Simulation summary

We ran r2SCAN+rVV10//rev-vdW-DF2 on the reaction Si3H8* → SiH3SiH2* + SiH3* on Ni-terminated δ-Ni2Si(100) (axes b < a < c) precovered with 2.9 CH2CHCH2 per nm² (1.05 nm² surface supercell) (remark: not checked against measurements; the layer rearranges into a higher form than its reference, and a lower one may exist; an adsorbate has partly split; it may split as it lands) and found that its energy of reaction with all species adsorbed separately is -0.89 eV.